DFT results

| Crystal | Space group | System | Functional | Remark | Result |
|---|---|---|---|---|---|
| AlN (wurtzite), Ca content 16.7% and Sn content 16.7% of cation sites | - | zero stress, one Al32Ca8Sn8N48 special quasirandom structure (SQS) | r²SCAN+rVV10 | - | average volume per cation 24.25 Å³; c/a lattice parameter ratio 1.594; mean dimensionless internal parameter, u 0.3833 |
| SnO2 (P42/mnm) at a substitutional Ta doping level of 5.7×10²⁰/cm³ (2.08% of Sn positions) | - | without spin-orbit coupling, periodic arrangement of neutral dopant atoms, undoped bulk r2SCAN cell dimensions | TASK on r²SCAN geometries | not checked against measurements | rms electron–impurity matrix element times supercell volume at momentum transfer 0.57 Å⁻¹, 1.07 eV from the band edge 50 eV Å³ |
| the reaction Ni(CH2CHCH2)(Cp)* + O* → Ni(cyclo[CCHCHCHCH])(CH2CHCH2)* + OH* on Ni(111) | - | - | harmonic transition-state theory on rev-vdW-DF2 | this method missed its lab check on barriers; a lower minimum lies just before the saddle | log10 k_fwd (s⁻¹ per site, unit coverages) at 200 °C 2.7; log10 k_fwd (s⁻¹ per site, unit coverages) at 300 °C 4.5; log10 k_fwd (s⁻¹ per site, unit coverages) at 400 °C 5.8 |
| splitting of adsorbed Ta(CH3)Cl into adsorbed Ta(CH3) and one chlorine adatom on the nitrogen-terminated (10-11) plane of epsilon-phase TaN | - | - | optB88-vdW//rev-vdW-DF2 | this method puts whole depositions too far uphill | energy change of the surface reaction, each species adsorbed on its own 0.09 eV |
| Pca2_1 Hf0.5Zr0.5O2 (011) slab in vacuum (8 cation layers) | - | polar axis c, Hf and Zr in alternate planes, at +3% biaxial strain, with 1 × (OH⁻ added on the positive face and H⁺ added on the negative face) per 40 Å² cell | one-shot HSE06 on r²SCAN+rVV10 orbitals and geometries | not checked against measurements; sensitive to the arrangement of H; the k-mesh can miss a band edge | bulk-referenced electron affinity (positive polarization face) 2.49 eV; electron affinity E_vac − EC (bulk EC, surface with negative bound polarization charge) 0.72 eV |
| gas-phase reaction SnH2(NH3) → SnH2 + NH3 | - | - | a collision-limit estimate on CCSD(T)//PBE0-D3(BJ) | not checked against measurements | upper bound on log10(k∞/s⁻¹) at 200 °C 7.8; upper bound on log10(k∞/s⁻¹) at 300 °C 9.3; upper bound on log10(k∞/s⁻¹) at 400 °C 10.3 |
| β-Si3N4(0001) (6.0 NH2/nm², 6.0 NH/nm²) | - | Al atom (in C4H10Al; bonded to 2 C, and to 3 N of the surface) of the adsorbed product of the step N-H* + AlEt3 → N-AlEt2* + C2H6, adsorbed at an areal density of 0.67/nm² | HSE06 ΔSCF on r²SCAN+rVV10 geometries | its lab check passed, but had no case like this; its calibration, in a metal, may not carry over; the product may have lower forms | BE(Al 2p3/2) relative to E_vac of the surface prior to adsorption (single-line experimental calibration) 76.45 eV |
| a-InGaZnO4 obtained at a quenching rate of 270 K ps⁻¹ | - | In atom (neighbours O at 2.06, 2.07, 2.14, 2.14 and 2.20 Å; nearest metal Zn at 2.94 Å; 4.93 Å from the defect) at an O vacancy (charge +1; the missing O was bonded to 1 In and 3 Zn; nearest metals In at 1.8 Å, Zn at 2.2 Å, Zn at 2.4 Å, Zn at 2.5 Å and Ga at 3.5 Å) | LAK on r²SCAN geometries | not checked against measurements; a learned potential made the glass; it may ionize in a larger cell; the isotropic part lacks core polarization; this form is never the stable one in HSE06 | Fermi contact term for ¹¹⁵In 89.0 MHz; ¹¹⁵In hyperfine interaction along the principal axis of weakest coupling 86.0 MHz; principal hyperfine parameter Aii of ¹¹⁵In (second largest in magnitude) 87.0 MHz; principal ¹¹⁵In hyperfine coupling constant of greatest magnitude 93.0 MHz |
| h-BN | P63/mmc | interstitial Pt | r²SCAN+rVV10 with HSE06 band edges | a lower state may be missing; spin-orbit coupling matters here, and is left out; less sure for a partly filled d or f shell; a charge may not be stable; an unsure finite-size correction; the host's gap may be too narrow | charge-state transition level (2+/1+) referenced to the VBM 0.22 eV; charge-state transition level (2+/1+) under the CBM 5.30 eV |
| O-site N in amorphous In-Zn mixed oxide ([In]:[Zn] = 1:2) | - | at an O site with original Zn–O bonds of 1.95 and 2.03 Å and In–O bonds of 2.12 and 2.51 Å | HSE06 (relaxed in HSE06) | a learned potential made the glass; not checked against measurements, and a related check on crystals missed; one site in one model | reaction energy Er for occupying the vacant O site from ½N2 (charge state going from 0 to -1, electron chemical potential at the CBM, negative if downhill) 1.21 eV; reaction energy Er for occupying the vacant O site from ½N2 (charge state going from +2 to -1, electron chemical potential at the CBM, negative if downhill) 1.50 eV |
| adsorbed CNH on Rh(111) with preadsorbed C at 4.0 atoms/nm² | - | lateral cell area: 1.01 nm² | rev-vdW-DF2 | - | closest C(ads)–Rh(surf) contact 2.05 Å; r(C–N) within the adsorbate 1.23 Å; r(N–H) within the adsorbate 1.02 Å |
| selenium-doped penta-PdSe2 monolayer, selenium on the palladium site, free-standing | - | - | DFT-HSE06 | such values missed their lab check | charge-state transition level (1+/0) referenced to the VBM -0.09 eV; charge-state transition level (1+/0) under the CBM 2.30 eV; (+1/0) transition level referenced to vacuum -6.07 eV; charge-state transition level (0/1-) referenced to the VBM 2.44 eV; charge-state transition level (0/1-) under the CBM -0.22 eV; (0/-1) transition level referenced to vacuum -3.54 eV |